First-principles data

Within r²SCAN+U, V₂ZnO₄ (space group I4₁/a) is found to have a zinc phonon band centre of 188 cm⁻¹, a vanadium phonon band centre of 294 cm⁻¹ and an oxygen phonon band centre of 467 cm⁻¹.

Within DFT-r2SCAN, AlTaO4 (space group P21/c) (at 600 K) is found to have a lattice thermal conductivity along the a axis within a single 100 nm grain of 3.4 W/mK, a lattice thermal conductivity along the b axis within a single 100 nm grain of 3.5 W/mK and a grain-interior phonon thermal conductivity parallel to c at 100 nm grain size of 4.7 W/mK.

Within DFT-r2SCAN, γ-WBi₂O₆ is found to have an index of refraction for a-polarized light of 2.394, a nb of 2.401 and a refractive index for light polarized along the c axis of 2.355.

4Ha-NbSe₂ was studied in r²SCAN+rVV10, where its root mean square atomic displacement (Nb, ∥ c, 298 K) equals 0.088 Å, its square root of the mean-square displacement (MSD) of Nb along an axis normal to c at 298 K equals 0.071 Å, its root mean square atomic displacement (Se, ∥ c, 298 K) equals 0.083 Å and its square root of the mean-square displacement (MSD) of Se along an axis normal to c at 298 K equals 0.084 Å.

orthorhombic Np was studied in PBEsol + spin-orbit coupling, where its superconducting critical temperature Tc at μ* = 0.10 equals 0.36 K and its superconducting critical temperature Tc at μ* = 0.16 equals 0.00 K.

Within r²SCAN + spin-orbit coupling, n-type carriers in Si (remark: The undoped crystal's own electrons and holes change the coefficient by 10 μV/K or more up to 10¹⁹ per cm³ at 900 K, and the second set's often at heavier doping and lower temperature too. Those values hang on the gap, and on giving electrons and holes the same relaxation time. r2SCAN usually makes a gap too narrow. HSE06 gives these bands a gap of 1.13 eV) is found to have a S at carrier concentration 1e+18 cm⁻³ and T = 300 K of -504 μV K⁻¹, a S at carrier concentration 1e+19 cm⁻³ and T = 300 K of -308 μV K⁻¹, a S at carrier concentration 1e+20 cm⁻³ and T = 300 K of -133 μV K⁻¹ and a S at carrier concentration 1e+21 cm⁻³ and T = 300 K of -46 μV K⁻¹.

Within DFT-r2SCAN, ZrCaN₂ (space group R-3m) is found to have a F_vib(50 K) of 62 meV/atom, a F_vib(100 K) of 61 meV/atom, a F_vib(200 K) of 53 meV/atom, a F_vib(298 K) of 38 meV/atom, a F_vib(600 K) of -46 meV/atom and a F_vib(1000 K) of -215 meV/atom.

Within DFT-r2SCAN, Mo₂Cs₃O₆F₃ (space group P6₃/mmc) is found to have a Fröhlich coupling constant α for holes of 14.8 and an average LO phonon energy of 25 meV.

Within r²SCAN + spin-orbit coupling, n-type carriers in LiMnO₄·3H₂O (space group P6₃mc) (remark: The electrons are so heavy that they may hop rather than move in bands, which the calculation assumes) is found to have a maximum S²σ/τ at 300 K of 10 ×10¹⁰ W/(m K² s), a maximum S²σ/τ at 600 K of 9.3 ×10¹⁰ W/(m K² s) and a maximum S²σ/τ at 900 K of 7.6 ×10¹⁰ W/(m K² s).

Mg₂CaS₃ (space group P-3m1) was studied in DFT-r2SCAN, where its root mean square atomic displacement (Ca, ∥ c, 298 K) equals 0.089 Å, its square root of the mean-square displacement (MSD) of Ca along an axis normal to c at 298 K equals 0.083 Å, its root mean square atomic displacement (Mg, ∥ c, 298 K) equals 0.097 Å, its square root of the mean-square displacement (MSD) of Mg along an axis normal to c at 298 K equals 0.100 Å, its root mean square atomic displacement (S, ∥ c, 298 K) equals 0.082 Å and its square root of the mean-square displacement (MSD) of S along an axis normal to c at 298 K equals 0.083 Å.

LaOSe (space group Cmce) (at 300 K) was studied in DFT-r2SCAN, where its median mean free path of heat-carrying phonons equals 8.1 nm, its median group velocity of heat-carrying phonons equals 2.5 km s⁻¹ and its median heat-carrier lifetime equals 3.7 ps.

Within HSE06 + spin-orbit coupling, Sn₂Pd₂NbY (space group Pmn2₁) is found to have a S (undoped, τ ∝ 1/DOS, 300 K) of -247 μV K⁻¹, a S (undoped, τ ∝ 1/DOS, 600 K) of -208 μV K⁻¹ and a S (undoped, τ ∝ 1/DOS, 900 K) of -185 μV K⁻¹.

Within r²SCAN+rVV10, MgKSb (space group P4/nmm) (at 600 K) is found to have a phononic part of the thermal conductivity of 2.0 W/mK, an isotopically pure lattice thermal conductivity of 2.0 W/mK, a κ_lat (grain size 100 nm) of 1.6 W/mK, a phononic thermal diffusivity of 1.5 mm²/s, a volumetric heat capacity at constant volume of 1.30 MJ/(m³ K) and an anharmonic phonon linewidth as a percentage of phonon frequency (weighted by heat capacity) of 3.3.

Within r²SCAN+U, Mn₃Cd₂O₈ (space group C2/m) (at 300 K) is found to have a phononic part of the thermal conductivity of 10 W/mK, an isotopically pure lattice thermal conductivity of 10 W/mK, a κ_lat (grain size 100 nm) of 6.0 W/mK, a phononic thermal diffusivity of 3.8 mm²/s, a volumetric heat capacity at constant volume of 2.71 MJ/(m³ K) and an anharmonic phonon linewidth as a percentage of phonon frequency (weighted by heat capacity) of 1.1.

Within r²SCAN+U, aeschynite-type WCrYO₆ is found to have a root-mean-square displacement of yttrium atoms along a at 298 K of 0.069 Å, a b-axis RMS displacement of Y at 298 K of 0.059 Å, a root mean square atomic displacement (Y, ∥ c, 298 K) of 0.059 Å, a root-mean-square displacement of chromium atoms along a at 298 K of 0.054 Å, a b-axis RMS displacement of Cr at 298 K of 0.056 Å and a root mean square atomic displacement (Cr, ∥ c, 298 K) of 0.054 Å.

HgZnS2 (space group Pmn21) was studied in DFT-r2SCAN, where its largest squared electromechanical coupling factor for thickness-shear vibration equals 3.5 %, its largest thin-film piezoelectric coefficient e31,f equals 0.51 C/m² and its max. energy harvesting FoM equals 2.0 GPa.